At the r2SCAN+rVV10 level, Pm3̄m ZrRu(100) on top of P2₁/c HfO₂(111̄) (remark: this method failed a lab check: work of separation) shows a work of separation of 2.27 J/m². At the r2SCAN+rVV10 level, P4/mmm CoPt(001) on top of P4₂/nmc ZrO₂(001), coincidence cell 2 shows a shortest interatomic distance across the interface of 2.02 angstrom and an interface dipole potential of 0.0248 eV. At the r2SCAN with HSE06 band edges level, the CdSe(0001̄)/ErAs interface (remark: this method failed a lab check: a barrier's change between two contacts on one III–V crystal; this method failed a lab check: a barrier's change between two nitrides or other such compounds on Si or Ge; 4f levels left out) shows an n-type Schottky barrier height of -0.191 eV and a p-type Schottky barrier height of 1.61 eV. At the DFT (r2SCAN) level, hexagonal Y₃NiIr₂Al₃ (P6̄2m) shows a volume of 18.6 Å³/atom. According to r2SCAN+rVV10 with HSE06 band edges, Fm-3m CaF2(111) on P3121 AlAsO4(0001) has an Ev(CaF₂) - Ev(AlAsO₄) of -0.860 eV and an Ec(CaF₂) - Ec(AlAsO₄) of 2.40 eV. At the DFT (r2SCAN) level, tetragonal YPt₂O₄ (I4₁/a) shows a net magnetization of 0.00 μ_B/atom. At the r2SCAN+rVV10 with HSE06 band edges level, P-3m1 SrMg2Bi2(10-11) on P63/m Si3N4(10-10) shows an Ev(SrMg₂Bi₂) - Ev(Si₃N₄) of 2.93 eV and an Ec(SrMg₂Bi₂) - Ec(Si₃N₄) of -2.29 eV. According to r2SCAN+rVV10, I4/mcm W5Si3(101) on Fm-3m K2Se(111) (remark: this method failed a lab check: work of separation) has a work of separation of 0.712 J/m². According to r2SCAN+rVV10 with HSE06 band edges, Fm3̄m NaCl(100) grown on Pa3̄ FeS₂(100) has an Ev(NaCl) - Ev(FeS₂) of -1.81 eV and an Ec(NaCl) - Ec(FeS₂) of 2.63 eV. According to r2SCAN+rVV10, F4̄3m ZnS(110) on top of I4̄2d AgGaTe₂(101) has a work of separation of 0.295 J/m², a shortest interatomic distance across the interface of 2.59 angstrom and an interface dipole potential of 0.0118 eV. According to r2SCAN+rVV10, Fm3̄m PbSe(100) on top of Fd3̄m Si(100) has a shortest interatomic distance across the interface of 2.29 angstrom and an interface dipole potential of -0.584 eV. At the HSE06 with spin–orbit coupling level, the junction between InₓGa₁₋ₓAs (x = 0.125) and InₓAl₁₋ₓAs (x = 0.0625), pseudomorphic on In₀.₁₂₅Ga₀.₈₇₅As(001) shows an Ec(In₀.₀₆₂₅Al₀.₉₃₇₅As) - Ec(In₀.₁₂₅Ga₀.₈₇₅As) of 0.382 eV, an Ev(In₀.₁₂₅Ga₀.₈₇₅As) - Ev(In₀.₀₆₂₅Al₀.₉₃₇₅As) of 0.521 eV, a computed band gap of In₀.₁₂₅Ga₀.₈₇₅As of 1.05 eV and a computed band gap of In₀.₀₆₂₅Al₀.₉₃₇₅As of 1.95 eV. At the r2SCAN+rVV10 with HSE06 band edges level, Fm3̄m NaCl(110) with a P4₂/nmc Nb₄O₅(100) overlayer (remark: this method failed a lab check: a barrier's change between two metals on one substrate) shows an n-type Schottky barrier height of 1.15 eV and a p-type Schottky barrier height of 5.54 eV. At the r2SCAN+rVV10 with HSE06 band edges level, Pm3̄m BaZrO₃(100) grown on Fm3̄m CrN(100) shows an Ev(BaZrO₃) - Ev(CrN) of -3.02 eV and an Ec(BaZrO₃) - Ec(CrN) of 0.0413 eV. According to an estimate of the branch point (r2SCAN+rVV10), trigonal Sr₅Cd₃Sb₃F₇ (P3) has an EBP − E_VBM of -0.58 eV. At the r2SCAN+rVV10 with HSE06 band edges level, P42/mnm SnO2(100) on P21/c Pb2O3(100) shows an Ev(SnO₂) - Ev(Pb₂O₃) of -1.24 eV and an Ec(SnO₂) - Ec(Pb₂O₃) of -0.371 eV. According to DFT (r2SCAN), tetragonal Re₂₀Zn₃Al₇ (P4/mmm) has a formation energy from the elements of -0.18 eV atom⁻¹. At the DFT (r2SCAN) level, tetragonal Zr₂Si (dizirconium silicide) (I4/mcm) shows a shear modulus μ of 95 GPa and a Young's modulus (Y) of 230 GPa. According to r2SCAN+rVV10, the ScPO₄(100)/Mo(110) interface has an equilibrium interfacial distance d0 of 2.03 angstrom. According to r2SCAN+rVV10 with HSE06 band edges, I4₁/a BaMoO₄(001) grown on P2₁3 ZrOS(100) has an Ev(BaMoO₄) - Ev(ZrOS) of -2.55 eV and an Ec(BaMoO₄) - Ec(ZrOS) of -0.509 eV. At the r2SCAN+rVV10 with HSE06 band edges level, P3₂21 SiO₂(101̄0) grown on Cmce KO(111) shows an Ev(SiO₂) - Ev(KO) of -3.92 eV and an Ec(SiO₂) - Ec(KO) of -0.298 eV. According to r2SCAN+rVV10, C2/m Ga₂O₃(100) on top of F4̄3m ZnSe(110) has a work of separation of 0.291 J/m², a shortest interatomic distance across the interface of 2.25 angstrom and an interface dipole potential of -0.00750 eV. According to HSE06 with spin–orbit coupling, In0.4375Ga0.5625As0.6875P0.3125/Al0.375Ga0.625As on GaAs(001) has an Ec(Al₀.₃₇₅Ga₀.₆₂₅As) - Ec(In₀.₄₃₇₅Ga₀.₅₆₂₅As₀.₆₈₇₅P₀.₃₁₂₅) of 0.460 eV, an Ev(In₀.₄₃₇₅Ga₀.₅₆₂₅As₀.₆₈₇₅P₀.₃₁₂₅) - Ev(Al₀.₃₇₅Ga₀.₆₂₅As) of 0.216 eV, a computed band gap of In₀.₄₃₇₅Ga₀.₅₆₂₅As₀.₆₈₇₅P₀.₃₁₂₅ of 1.14 eV and a computed band gap of Al₀.₃₇₅Ga₀.₆₂₅As of 1.81 eV. At the r2SCAN+rVV10 level, a Cu(111) contact to ML WSe₂ shows an unrelaxed work of separation W_sep of 0.802 J/m², a monolayer–substrate separation of 2.55 angstrom, a WF of the contact of 4.93 eV and a ΔE_vac on adding the sheet of -0.810 eV. At the r2SCAN+rVV10 level, P6̄2m TaN(101̄1) on top of F4̄3m BeSe(110) shows a shortest interatomic distance across the interface of 1.62 angstrom and an interface dipole potential of -0.197 eV. At the r2SCAN+rVV10 level, Fm3̄m Cu(110) on top of R3̄ ZnSnF₆(011̄2), coincidence cell 2 (remark: this method failed a lab check: work of separation) shows a work of separation of 0.502 J/m². At the DFT-PBEsol level, Ta2CoNiB2 (Pmc21) shows a net magnetization of 0.00 μ_B/atom. According to r2SCAN+rVV10, P3̄m1 MgCl₂(0001) on top of R3̄m Ge₄As₂Te₇(0001), coincidence cell 2 has a work of separation of 0.180 J/m², a shortest interatomic distance across the interface of 3.71 angstrom and an interface dipole potential of -0.0865 eV. At the HSE06 with spin–orbit coupling level, the junction between InₓGa₁₋ₓSb (x = 0.25) and InₓAl₁₋ₓAs (x = 0.3125), pseudomorphic on GaAs₀.₂₅₈Sb₀.₇₄₂(001) shows an Ec(In₀.₃₁₂₅Al₀.₆₈₇₅As) - Ec(In₀.₂₅Ga₀.₇₅Sb) of 0.00733 eV, an Ev(In₀.₂₅Ga₀.₇₅Sb) - Ev(In₀.₃₁₂₅Al₀.₆₈₇₅As) of 1.00 eV, a computed band gap of In₀.₂₅Ga₀.₇₅Sb of 0.463 eV and a computed band gap of In₀.₃₁₂₅Al₀.₆₈₇₅As of 1.47 eV. At the r2SCAN+rVV10 level, an IrO₂(110) contact to ML MoTe₂ shows an unrelaxed work of separation W_sep of 0.557 J/m², a monolayer–substrate separation of 2.39 angstrom, a WF of the contact of 5.98 eV and a ΔE_vac on adding the sheet of -0.930 eV. At the DFT (r2SCAN) level, tetragonal Na₄Sr₄ZrTiO₁₀ (P4) shows a density of 4.29 g/cm³, an energy relative to the most stable decomposition products of 76 meV/atom and an atomization energy per atom of 5.28 eV atom⁻¹. According to DFT (r2SCAN), hexagonal Pt₂InSn (P6̄m2) has a formation energy from the elements of -0.62 eV atom⁻¹.